First-principles data

polar o-phase (Pca21) ZrO2 (001) film with 6 layers of metal ions and vacuum on both sides, polarization along c, 1 OH⁻ adsorbed on the positive surface and 1 H⁺ on the negative surface per 27 Å² cell by r²SCAN+rVV10 (remark: not checked against measurements; sensitive to the arrangement of H) → difference in vacuum energy level, positively poled face minus negatively poled face -0.04 eV
a free-standing (111) film of 5 cation layers cut from polar orthorhombic (Pca21) Hf0.5Zr0.5O2, polar axis c, Hf and Zr in alternate planes, with 1 × (O replaced by N on the positive face and H⁺ added on the negative face) per 45 Å² cell by r²SCAN+rVV10 (remark: not checked against measurements; sensitive to the arrangement of H) → difference in vacuum energy level, positively poled face minus negatively poled face 0.71 eV, ionization potential change ΔI compared with the bare slab (bulk valence band top to vacuum level, both faces averaged) -0.54 eV
polar o-phase (Pca21) HfO2 (011) film with 8 layers of metal ions and vacuum on both sides, polar axis along c, 1×2 cell, F⁻ adsorption on the positive face and F-for-O substitution on the negative face, 3 of each per 74 Å² cell by r²SCAN on r²SCAN+rVV10 geometries (remark: not checked against measurements; it may have no barrier to the lower form; only metastable) → difference in vacuum energy level, positively poled face minus negatively poled face 0.61 eV